Simulation summary

[PBE+D3(BJ)] KTlOSe (space group Pmm2): heat of formation = -0.73 eV/atom